Computed values

1. surface reaction CHC_ads → CH_ads + C_ads at the Ni/Si-terminated (111) surface of NiSi: harmonic transition-state theory on rev-vdW-DF2 (remark: this method missed its lab check on barriers; the saddle has no imaginary mode on a rigid slab; the surface itself rearranges; the barrier may be too low, as DFT didn't follow the whole path) log10(k1/s⁻¹), forward step, T = 200 °C -3.4, log10(k1/s⁻¹), forward step, T = 300 °C -0.5, log10(k1/s⁻¹), forward step, T = 400 °C 1.5
2. W(110) with an adlayer of F atoms, 1.14 nm² cell: RPBE//rev-vdW-DF2 ΔEf per adsorbate at 16.7 nm^-2 vs. F2(g), mean -3.28 eV, ΔEf per adsorbate at 17.6 nm^-2 vs. F2(g), mean -3.23 eV, ΔEf per adsorbate at 19.3 nm^-2 vs. F2(g), mean -2.98 eV
3. CH2CCH on the Co/Si-terminated (110) surface of CoSi2: rev-vdW-DF2 closest C(ads)–Si(surf) contact 1.85 Å, closest C(ads)–Co(surf) contact 1.96 Å, max. C-H bond length (adsorbate) 1.10 Å, d_max(C-C) within the adsorbate 1.44 Å
4. amorphous Ta2O5 with 4.7 OH/nm², reaction O-H* + Hf(NMe2)4 → O-Hf(NMe2)3* + HNMe2 (Hf(NMe2)4 = tetrakis(dimethylamido)hafnium) at a full inhibitor layer of bis(dimethylamino)dimethylsilane (bound by SiMe2(NMe2)2 + H* → SiC4H12N* + C2H7N; 3.1 per nm²), less one molecule per cell,, 1.27 nm² cell: ωB97M-V//r2SCAN+rVV10 (remark: not checked against measurements; from a constrained structure, not a true saddle; one patch of a glass that a learned potential made; the slab has a lower form) apparent activation energy relative to the separated reactants -0.88 eV, activation energy from the adsorbed state 0.16 eV
5. amorphous indium gallium zinc oxide with an atomic ratio of In:Ga:Zn = 1:1:4, O atom (bonded to 1 Ga and 2 Zn; to 1 Ga and 3 Zn without the defect; 2.69 Å from the defect) at an O vacancy holding one H (charge +1; as H on metal; the missing O was bonded to 1 In, 1 Ga and 2 Zn; nearest metals Ga at 1.9 Å, Zn at 2.0 Å, In at 2.5 Å, Zn at 2.6 Å and Zn at 3.3 Å): r²SCAN (remark: not checked against measurements; a learned potential made the glass; without the cell's charged background, about 0.2 eV higher per unit of positive charge; with the core hole its sign may differ) initial-state oxygen 1s core-electron binding energy minus its mean value in the film without defects -0.01 eV, defect-induced initial-state shift in the O 1s binding energy of the same atom 0.25 eV
6. 3C-carborundum, Ti interstitial (Ti_i), charge +4: r²SCAN Ti–C distance to the 4 nearest C neighbors 1.93 Å, longitudinal force constant ΦL(Ti–C) for the 4 C atoms nearest to Ti 17.8 eV/Å², Ti–Si distance to the 6 nearest Si neighbors 2.43 Å, longitudinal force constant ΦL(Ti–Si) for the 6 Si atoms nearest to Ti 11.0 eV/Å²
7. wurtzite gallium mononitride [P6_3mc], vacant N lattice site, charge +1, no free-carrier scattering, 1e20 defects/cm³: HSE06 (partly with r2SCAN force constants) + T-matrix and Boltzmann transport (remark: the same calculation in r2SCAN missed its lab check on dopants that give free carriers; the defect's scattering is probably a little low; a lower structure may have been missed; this charge state may not be the stable one) lattice thermal conductivity perpendicular to the c axis at 300 K 100 W/(m K), lattice thermal conductivity along the c axis at 300 K 93.3 W/(m K)
8. amorphous indium gallium zinc oxide with an atomic ratio of In:Ga:Zn = 1:1:2, Ga atom (bonded to 4 O; 3.74 Å from the defect) at interstitial H (charge -1; as H on metal; nearest metals Ga at 1.6 Å, Zn at 2.1 Å, Ga at 2.6 Å, Zn at 2.7 Å and Ga at 3.1 Å): HSE06 on r2SCAN geometries (remark: such values missed their lab check; a learned potential made the glass; usually not the lowest form at this charge) ⁷¹Ga quadrupolar coupling constant C_Q 14.6 MHz
9. MoO2Cl on Si-terminated Mo3Si(110): rev-vdW-DF2 (remark: this method missed its lab check) adsorbate binding energy (negative = attractive) -4.31 eV, ΔEf [Mo(s), HCl(g), H2O(g), H2(g) reference] -2.53 eV
10. gas-phase dissociative ionization e⁻ + GeEt2Cl2 → GeEt2Cl + Cl⁺ + 2 e⁻: r2SCAN-D4//ωB97X-D3(BJ) (remark: not checked against measurements) 0 K thermochemical limit for the reaction 17.27 eV
11. LaRhGe3 [I4mm], r2SCAN structure: PBEsol + Boltzmann transport with a constant mean free path (remark: the same calculation in r2SCAN missed its lab check) normal Hall coefficient at 295 K (low field along a, negative for n-type conduction) 1.04 ×10⁻¹⁰ m³/C, ordinary part of the weak-field Hall coefficient at 295 K for H//c (RH < 0 if electron-like) 4.14 ×10⁻¹⁰ m³/C, directional mean of the ordinary Hall coefficient for ωcτ ≪ 1 at 295 K (RH < 0 for electrons) 2.08 ×10⁻¹⁰ m³/C
12. methylated a-SiO2 representing SiOCH, with surface densities of 2.8 nm⁻² for Si-CH3 and 1.4 nm⁻² for OH, tricarbonyl(trimethylenemethane)ruthenium adsorbed, 1.45 nm² cell: r2SCAN+rVV10 (remark: one patch of a glass that a learned potential made; the slab may have a lower form) Δμz of the cell on adsorption, with z along the outward normal and positive meaning positive end outward -0.12 e Å, ZPE correction to the adsorption energy 0.03 eV, adsorption entropy from harmonic vibrational frequencies at 250 °C and 1 bar -182 J/(mol K)
13. reaction RuCp2* → Ru(cyclo[CCHCHCHCH])(Cp)* + H* on Ru(0001) precovered with 10.1 H per nm², 1.59 nm² cell: optB88-vdW//rev-vdW-DF2 (remark: the same calculation in rev-vdW-DF2 missed its lab check on clean surfaces' barriers; the search may have missed a lower arrangement of the layer; any barrier to entering the layer is left out) apparent activation barrier, referenced to the gas-phase reactant -0.68 eV
14. C40 vanadium disilicide: r²SCAN lattice parameter along the a axis 4.530 Å, unit-cell edge length c 6.326 Å [measured: a = 4.56, c = 6.36 Å (C40)]
15. the gas-phase dissociation HfCl2Br2⁻ → HfCl2Br + Br⁻: ωB97M-V//ωB97X-D3(BJ) (remark: not checked against measurements) energy of dissociation at 0 K 2.50 eV
16. clean TiN(100) surface, tricarbonyl(2,3-dimethylbutadiene)ruthenium adsorbed on a full inhibitor layer of ethanol (bound by EtOH → C2H5O* + ½ H2; 6.7 per nm²), less one molecule per cell,, 1.78 nm² cell: r2SCAN+rVV10 (remark: its electronic state is in doubt) shortest carbon–hydrogen distance, from the molecule to an inhibitor 2.69 Å, height of the precursor Ru atom above the topmost heavy atom of the undisturbed layer 2.3 Å, total Bader charge of the adsorbed molecule -0.01 e
17. cubic boron monoarsenide, Sn substituting for B (Sn_B), charge +1, no free-carrier scattering, 1e20 defects/cm³: PBEsol (partly with r2SCAN force constants) + T-matrix and Boltzmann transport (remark: the same calculation in r2SCAN missed its lab check on dopants that give free carriers; from a small supercell, whose images affect the defect strongly) average rate of phonon scattering by defects at 1.5 THz 1.1 ns⁻¹, average rate of phonon scattering by defects at 2 THz 7.1 ns⁻¹, average rate of phonon scattering by defects at 3 THz 250 ns⁻¹, average rate of phonon scattering by defects at 4 THz 65 ns⁻¹, average rate of phonon scattering by defects at 6 THz 54 ns⁻¹, average rate of phonon scattering by defects at 8 THz 38 ns⁻¹
18. fluorinated wurtzite ZnO(10-10), with 11.9 F per nm², surface O atom (bonded to H and 2 Zn; 1.7 Å below the adsorbate-free surface's top heavy atom) beside reacted HCOOH (split into CHO2 (on Zn) and H (on O)), coverage 0.75 per nm²: PBEsol ΔSCF on r2SCAN+rVV10 geometries (remark: its lab check passed, but had no case like this; the surface is metastable, as it has a lower form; other products may be lower) O 1s binding energy (referenced to the vacuum level of the adsorbate-free surface, calibrated to one measured line) 538.91 eV, O 1s core-level shift with respect to the substrate line 1.71 eV
19. oxidative addition Co(CO)2(NO)(g) + SiH2Cl2(g) → CoH(SiHCl2)(CO)2(NO)(g): transition-state theory with Eckart tunneling on PW6B95-D3(BJ)//ωB97X-D3(BJ) (remark: the same calculation in ωB97M-V missed its lab check on rates; in ωB97M-V at 300 °C it's limited by the product's own Gibbs energy, so only an upper bound; spin-contaminated; part of the path wasn't followed, so the barrier may be higher; overstated, as the saddle lies below the reactants; may be far slower at low pressure; the bond is only partly broken in the product) log10 rate constant (cm3 molecule-1 s-1, 100 °C, high-P limit) -10.1, log10 rate constant (cm3 molecule-1 s-1, 200 °C, high-P limit) -11.2, log10 rate constant (cm3 molecule-1 s-1, 300 °C, high-P limit) -11.9, log10 rate constant (cm3 molecule-1 s-1, 400 °C, high-P limit) -12.4
20. α-tin(II) oxide [P4/nmm], Gd substituting for Sn (Gd_Sn): r2SCAN+rVV10 with HSE06 band edges + a hydrogenic model with r2SCAN's band mass (remark: an unsure finite-size correction; this method missed its lab check; 4f levels left out) (+1/0) defect level above the top of the valence band 0.26 eV, donor ionization energy (+1/0) 0.01 eV
21. D019 Al3Y(0001) roughened by 0.5 monolayer of its own atoms on random lattice sites, mean of 2 samples, 137 Å² surface cell: r2SCAN + Boltzmann transport (remark: this method missed its lab check on pure metals) surface diffuseness 1 − p (0 = fully specular) 0.706, slope of film resistivity versus inverse thickness per surface, thick-film limit 42.32 μΩ cm nm
22. solid [Al(acac)3] complex, molecular crystal, space group P21/c, 4 formula units per primitive cell: rev-vdW-DF2 (remark: this method missed its lab check on differences between like compounds; probably too high, as the crystal has no thermal expansion or disorder; a very soft mode may overstate the entropy and pressure) entropy change on sublimation at 298 K and 1 bar 294 J/(mol K)
23. H loss from cyclo[CCH2CH2CH(O)CHCH2CH2CH]* to the surface, giving cyclo[CCH(O)CH2CH2CCHCH2CH2]* + H*, on Rh(111): harmonic transition-state theory on r2SCAN+rVV10//rev-vdW-DF2 (remark: the same calculation in rev-vdW-DF2 missed its lab check on barriers; the slab's lower magnetic state isn't used) log10(k1/s⁻¹), forward step, T = 200 °C 12.2, log10(k1/s⁻¹), forward step, T = 300 °C 12.3, log10(k1/s⁻¹), forward step, T = 400 °C 12.5, common logarithm of the rate constant of the back reaction in s⁻¹ per site, at 300 °C and unit coverages 7.5
24. ZrN (zirconium(III) nitride) [Fm-3m], Na diffusion by exchange with a vacancy, on Zr's site, paired with a vacancy of Zr: optB86b-vdW on r2SCAN geometries (remark: the same calculation in r2SCAN missed its lab check) activation energy for diffusion with a frozen-in vacancy concentration 3.90 eV